Calculated properties

MgNi4CrO7 (C2/m) by HSE06 hybrid DFT => net spin moment 0.00 Bohr magnetons per atom
CoCuO2 (C2/m, monoclinic) by r2SCAN+U => mass density 6.48 g/cm^3, formation energy with respect to competing phases 47 meV per atom